Calculated properties

- CuZnOS(11$\bar{2}$0) (P3m1), 5.0 Å film: r²SCAN work function 5.7 eV